Simulation summary

Compound; Space group; System; Method; Remark; Result
wurtzite zinc monoxide; -; under biaxial strain of +1.5% in the (0001) plane, other dimensions fixed; PBEsol; -; "strain energy per atom 3.902 meV atom⁻¹; avg. in-plane stress (+ = tension) 4.680 GPa"
HfVSSe3; P3m1; -2% strain applied along the [11-20] axis; PBE+D3(BJ); -; "lattice parameter a 3.515 angstrom; lattice constant c 11.77 angstrom; mass per unit volume 6.648 g/cm3; nearest-neighbor distance averaged over all atoms 2.525 angstrom; distance from hafnium to the closest atom in its first coordination shell 2.501 angstrom; longest Hf–neighbour distance in the first coordination sphere 2.648 angstrom"
ordered Ba0.5Sr0.5TiS3; P-6m2; -; PBE; -; mean atomic volume 23.0 Å3/atom
NiPdPtFe3; Amm2; +1.6% strain along [100], no Poisson relaxation; PBE; -; total magnetic moment per atom 1.67 Bohr magnetons per atom
Fe6Co6PtNi; P4mm; -; r2SCAN; -; total magnetic moment per atom 2.15 Bohr magnetons per atom
BiPS3; -; ultrathin sheet; PBE+D3(BJ); doubtful: it includes the strain energy of another functional's geometry; formation energy -0.16 eV/atom
ZnCd2CaO4; P3m1; -; HSE06@PBE; -; computed bandgap 1.79 eV
AlGa2As2Sb; P3m1; -; PBE; -; mean atomic volume 26.2 Å3/atom